Calculated properties

Formula & Space group & Functional & Volume [Å³ per atom] \\
\hline
tetragonal CaO2 & I4_1/amd, #141 & PBEsol & 16 \\
Y2InGa2As5 & I4mm & OFR2 & 22 \\